Within DFT-PBEsol, Cl6 Ge2 Pb1 (C2/m) (remark: doubtful) is found to have a mh* (harmonic average over directions) of 4.171 m₀.
At1 Br1 Hf2 N2 (C2/c) was studied in rVV10, where its mh* (harmonic average over directions) equals 0.426 m₀, its arithmetic mean of the Voigt and Reuss shear moduli equals 24.07 GPa, its Young's modulus E in the Hill approximation equals 60.53 GPa, its frequency of the highest optical mode at Γ in the computed cell equals 754.3 cm-1, its mixing energy relative to HfNAt and HfNBr in the Pmmn structure equals -3.187 meV per atom and its Poisson's ratio νH in the Hill approximation equals 0.257.
Within DFT-PBEsol, CsLi2P (cesium lithium phosphide) (R-3m) is found to have a mh* (harmonic average over directions) of 0.446 m₀, an arithmetic mean of the Voigt and Reuss shear moduli of 14.77 GPa, a Young's modulus E in the Hill approximation of 36.36 GPa, a c11 of 71.55 GPa and a c12 of 11.18 GPa.
Within DFT-PBEsol, O3 Sb1 Y1 (R3m) is found to have a mh* (harmonic average over directions) of 2.092 m₀, an arithmetic mean of the Voigt and Reuss shear moduli of 23.95 GPa, a Young's modulus E in the Hill approximation of 64.47 GPa, a frequency of the highest optical mode at Γ in the computed cell of 700.2 cm-1, a Poisson's ratio νH in the Hill approximation of 0.346 and a polycrystalline P-wave velocity of 4.541 km s⁻¹.
CaGaH5 (calcium gallium hydride) (F-43m) was studied in PBEsol+D3, where its mh* (harmonic average over directions) equals 0.573 m₀.
La4Lu2O9 (P3m1) was studied in DFT-PBEsol (remark: doubtful), where its mh* (harmonic average over directions) equals 5.346 m₀.
Within DFT-PBEsol, Ba2AuP (barium gold phosphide) (R3m) (remark: doubtful) is found to have a mh* (harmonic average over directions) of 1.912 m₀.
Na2PbI4 (sodium lead iodide) (Cmmm) was studied in TASK (remark: doubtful), where its mh* (harmonic average over directions) equals 1.165 m₀.
As1 Ga1 Mg2 N4 (Pmn21) was studied in DFT-r2SCAN (remark: doubtful), where its mh* (harmonic average over directions) equals 1.594 m₀.
CsK2InCl4 (P2/m) was studied in r²SCAN+rVV10 (remark: doubtful), where its mh* (harmonic average over directions) equals 2.557 m₀.
Within N12, B2 N1 P1 (P3m1) is found to have a mh* (harmonic average over directions) of 0.321 m₀, an arithmetic mean of the Voigt and Reuss shear moduli of 191.3 GPa, a Young's modulus E in the Hill approximation of 446.7 GPa, a c11 of 454.3 GPa and a c12 of 105.6 GPa.
Cd2 S2 Se1 Te1 Zn2 (Cm) was studied in HISS, where its mh* (harmonic average over directions) equals 0.348 m₀ and its mixing energy relative to Zn4SeS2Te and Cd4SeS2Te in the Cm structure equals 3.508 meV per atom.